Calculated properties

r2SCAN+rVV10 on rev-vdW-DF2 geometries run on (110) face of bare molybdenum, ordered monolayer of the sulfonic acid C6H6O3S (R-SO3H → RSO3* + ½ H2, R = phenyl) (remark: not checked against measurements; a small difference, which magnifies errors) finished: energy change per molecule added on taking the packing density from 3.58 to 4.09 per nm² (negative if energy is released) = -4.0 eV, energy change per molecule added on taking the packing density from 4.09 to 4.77 per nm² (negative if energy is released) = -3.6 eV
r2SCAN+rVV10 run on amorphous InGaZnO4 with 6.9 OH/nm², band of the rock of CH3 bonded to Si (mixed with the antisymmetric Si-C stretch of CH3 bonded to Si; the 2nd highest in wavenumber of 3 such; 2 modes per cell) at the reacting site after the step O-H* + SiMe3(NMe2) → O-SiMe3* + HNMe2, A_cell = 1.2 nm² (remark: one small patch, and a learned potential made the glass; the product may have lower forms) finished: contribution of the assigned motion to the band = 63 %
HSE06 on r2SCAN geometries run on In-Zn-O in the amorphous phase (In:Zn at. ratio 2:1), In atom (neighbours O at 2.08, 2.10, 2.21, 2.22, 2.30 and 2.33 Å; nearest metal Zn at 2.97 Å; 2.53 Å from the defect) at an O vacancy (charge +2; the missing O was bonded to 3 In and 1 Zn; nearest metals In at 2.0 Å, Zn at 2.4 Å, In at 2.5 Å, In at 2.6 Å and Zn at 3.2 Å) (remark: such values missed their lab check, which had only other elements; a learned potential made the glass; the sign means little, as η is near 1) finished: ¹¹⁵In NMR quadrupolar coupling parameter C_Q = -186 MHz, EFG asymmetry parameter η = 1
LC-ωPBE-D3(BJ)/SMD//B3LYP-D4 run on Ge(OGeH3)2(OH)–OGeH3 + H2O (aqueous Ge–O cleavage, GeO2 cluster model), 3 additional explicit water molecules, pure water, associative pathway, not the lowest one found (remark: this method missed its lab check) finished: largest free energy barrier at 25 °C measured from the reactants or any preceding minimum = 68.7 kJ mol⁻¹
harmonic transition-state theory on r2SCAN+rVV10//rev-vdW-DF2 run on the reaction SiHCl3* → SiHCl2* + Cl* on Ru/Si-terminated CsCl-type RuSi(110) precovered with 12.3 O per nm², 0.97 nm² cell (remark: the same calculation in rev-vdW-DF2 missed its lab check on clean surfaces' barriers; the surface itself rearranges; the layer rearranges into a lower form than its reference; the layer has a lower arrangement that the search missed; the barrier may be too high, as the path starts above the reactants' lowest state; counts from the reactant's rearranged layer; the top may be too high, as its layer is in a higher form than the reactant's; the search may have missed a lower arrangement of the layer; may include a further rebuilding of the surface) finished: decadic logarithm of the forward rate coefficient in s⁻¹ at 200 °C = -21.5, decadic logarithm of the forward rate coefficient in s⁻¹ at 300 °C = -15.7, decadic logarithm of the forward rate coefficient in s⁻¹ at 400 °C = -11.6
r2SCAN+rVV10 run on Hf0.25Zr0.75O2 (Pca2₁) doped with Ti at 3.12% of the cation sublattice, fully relaxed, single Zr24Hf7TiO64 SQS finished: average Bader charge per Ti atom = 2.36 e, average Bader charge per Zr atom = 2.69 e, average Bader charge per Hf atom = 2.73 e, average Bader charge per O atom = -1.34 e
r2SCAN on r2SCAN+rVV10 geometries run on surface-hydroxylated (0001) α-Al2O3 (areal density of bridging OH = 15.3 nm⁻²), Ti atom (bonded to 4 O, and to O of the surface) of intact adsorbed Ti(OEt)4, adsorption density 0.73 nm⁻² (remark: less sure, as electrons probably drifted into a level that the hole pulls down) finished: atoms-in-molecules (AIM) charge on Ti with the core vacancy present and its charge counted = 2.03 e, adsorbate's uptake of Bader electrons in response to core ionisation (overstates the charge transfer) = 0.29
r2SCAN on r2SCAN+rVV10 geometries run on bare Ru(0001), O atom (bonded to C and Hf) of intact adsorbed Hf(OEt)4, coverage 0.63 per nm² finished: Bader atomic charge q(O) in the electronic ground state = -1.23 e, atoms-in-molecules (AIM) charge on O with the core vacancy present and its charge counted = -0.71 e, adsorbate's uptake of Bader electrons in response to core ionisation (overstates the charge transfer) = 0.60
binary-encounter-Bethe (BEB) theory on G0W0 levels//ωB97X-D3(BJ) run on gaseous PHCl2, name: dichlorophosphine (remark: this method missed its lab check) finished: peak electron-impact total ionization cross section (TICS) = 10.7 Å²
HSE06 run on P replacing In near the interface of Al2O3 on In-terminated InP(001), 0.9 Å from interface 1 toward the InP bulk, top cation-terminated (001) InP/Al2O3 boundary, bonds to 2 O + 2 P (remark: one site in one model; this method missed its lab check) finished: isotropic P-31 hyperfine coupling of the atom with the most spin at charge state -1 = 1177.2 MHz
r²SCAN run on ordered Hf0.5Zr0.5O2 (No. 7), gallium–yttrium defect pair (Ga(Hf)–Y(Zr)), polar orthorhombic phase, alternating Hf/Zr (001) layers, charge state 0 (remark: such values missed their lab check) finished: initial-state O 1s BE shift vs. pristine bulk (one atom, 3.0 Å from defect center) = -0.31 eV, initial-state O 1s BE shift vs. pristine bulk (one atom, 3.1 Å from defect center) = -0.42 eV, initial-state O 1s BE shift vs. pristine bulk (one atom, 3.2 Å from defect center) = -0.10 eV, initial-state O 1s BE shift vs. pristine bulk (one atom, 3.4 Å from defect center) = 0.26 eV, O 1s binding energy shift from the defect-free crystal in the initial-state approximation, for one atom 3.6 Å from the defect centre (lower value of 2 site types at this distance) = -0.44 eV, O 1s BE(defective) − BE(pristine), initial state only, single atom, higher-valued of 2 kinds of site at 3.6 Å from the defect centre = 0.15 eV
LAK on r2SCAN geometries run on amorphous In-Ga oxide (In:Ga = 1:5), Ga atom (neighbours O at 1.81, 1.82, 1.82 and 1.90 Å; nearest metal Ga at 2.67 Å; 2.28 Å from the defect) at interstitial H (charge +1; as a hydroxyl; nearest metals Ga at 2.3 Å, In at 2.6 Å, Ga at 2.7 Å, In at 2.9 Å and In at 2.9 Å) (remark: such values missed their lab check; a learned potential made the glass; the sign means little, as η is near 1) finished: NQCC C_Q for Ga-71 = -20.5 MHz, EFG asymmetry parameter η = 0.98
DD-PBE0 on HSE06 geometries run on aluminum nitride (AlN), beryllium–titanium defect pair (Be(Al)–Ti(Al)), charge -1, spin 1/2, about Cs symmetry, nucleus: Al with 4 N at 1.85 to 1.92 Å, 3.07 Å from the atom with the most spin, mean of 2 alike finished: ²⁷Al nuclear quadrupole coupling constant (NQCC) = 3.78 MHz, N↑ − N↓ in the atom's Voronoi cell = 0.003 electrons
r²SCAN run on CuAu-I ordered InGaAs2 (P-4m2), S on As's site next to a vacancy of Ga, In and Ga in alternate (001) planes (the real alloy is mostly random), charge -2, Cs symmetry, atom: the defect's S, with 1 Ga and 2 In as neighbours finished: highest single-atom vibrational wavenumber with all other atoms frozen = 269 cm⁻¹, Einstein wavenumber along the intermediate principal axis (all other atoms fixed) = 266 cm⁻¹, ν̃_E (softest axis, all other atoms fixed) = 164 cm⁻¹
ωB97M-V/SMD//B3LYP-D4 run on F⁻/NH4⁺ attack on the Si–N bond of Si(OSiH3)3–NHSiH3 (SiON cluster model) in water, microsolvated by 3 additional H2O, c(preassociated etchant) = 1 mol/L, associative path (remark: this method missed its lab check) finished: electronic energy of the product complex relative to the isolated reactants = -84.8 kJ mol⁻¹
rev-vdW-DF2//r2SCAN+rVV10 run on Si(111) with one H on each top Si atom, etch step (*Si)GeCl3 + Cl(g) → *Si• + GeCl4(g) (Cl• breaking the last Ge-Si back bond, from the Ge side), A = 1.15 nm² per surface cell (remark: r2SCAN+rVV10 missed its lab check on barriers; semilocal DFT tends to lower or remove radicals' barriers) finished: ΔE‡ from an intermediate = 0.17 eV
HSE06 ΔSCF on r2SCAN geometries run on In-Zn-O in the amorphous phase (In:Zn at. ratio 1:1), In atom (with a share of the trapped electrons; neighbours O at 2.13, 2.16 and 2.22 Å; nearest metal In at 3.09 Å; 1.66 Å from the defect) at an O vacancy (charge 0; the missing O was bonded to 2 In and 2 Zn; nearest metals In at 1.7 Å, In at 2.0 Å, Zn at 2.1 Å, Zn at 2.5 Å and In at 3.6 Å) (remark: not checked against measurements; a learned potential made the glass) finished: ΔBE(In 3d) relative to the In mean in the defect-free film = -0.27 eV
PBEsol at r2SCAN's lattice run on hexagonal lanthanum oxide (No. 164), silicon–vacancy defect pair (Si(La)–Va(La)), charge -2, C1 but nearly Cs symmetry, local vibrational mode: the 2nd highest of 5, mainly a stretch of O-Si (remark: its lab check passed, but had no case like this) finished: harmonic frequency = 802 cm⁻¹
PBEsol run on Zr at the Σ9 (221)[1-10] symmetric tilt grain boundary in fcc Rh, one solute atom per 0.87 nm² (remark: the same calculation in r2SCAN missed its lab check) finished: min E_seg vs. substitutional solute in bulk Rh (E_seg < 0: segregation favored) = -0.47 eV
rev-vdW-DF2 run on (111) face of bare aluminum, ordered monolayer of C6H6O (R-OH → RO* + ½ H2, R = phenyl), 4.15 × 10¹⁴ molecules/cm², 2 per cell (remark: not checked against measurements) finished: work function of the bare surface = 4.23 eV
PBEsol on HSE06 geometries run on anatase (titanium dioxide), nitrogen–yttrium defect pair (N(O)–Y(Ti)), charge +1, spin 1/2, about Cs symmetry, nucleus: O with 3 Ti at 1.91 to 1.99 Å, 2.7 Å from the atom with the most spin, mean of 2 alike finished: isotropic hyperfine parameter a for ¹⁷O = -4.36 MHz, ¹⁷O anisotropic hfi parameter (A∥ − a)/2 = -3.13 MHz, N↑ − N↓ in the atom's Voronoi cell = 0.020 electrons
r²SCAN run on amorphous In-Zn oxide (In:Zn = 1:2), O atom (bonded to 4 Zn; 3.82 Å from the defect) at an O vacancy with one H 2.5 Å away (charge -1; as H on metal; the missing O was bonded to 1 In and 3 Zn; the metals nearest to the vacant site are In at 1.6 Å, Zn at 1.8 Å, Zn at 1.8 Å, Zn at 2.1 Å and In at 3.4 Å) (remark: such values missed their lab check; a learned potential made the glass; it may ionize in a larger cell; metals trap two of the electrons, and in HSE06 such forms are almost never as stable as charge +1) finished: NQCC C_Q for ¹⁷O = 2.74 MHz, EFG asymmetry parameter η = 0.78
ωB97M-V/SMD//B3LYP-D4 with 12 explicit outer waters run on aqueous [Ti(C2O4)2(OH)(H2O)]⁻, octahedral, singlet, ligand bound by 4 carboxyl O; ligand, in any protonation state: oxalate finished: total IAO charge of the explicit outer hydration shell = -0.01 e
r2SCAN+rVV10 run on vitreous La2Hf2O7, reaction La-O + NH3 → La-NH2 + H-O of one molecule with one La-O bond, typical La–O bond of 2.55 Å, with 8 O around the attacked La and 1 Hf plus 3 La on the leaving O, at angles of 90°, 102° and 103° to the bond, bare site (remark: a learned potential made the glass) finished: QTAIM charge of the attacked La center = 2.15 e, QTAIM charge of the leaving O atom = -1.34 e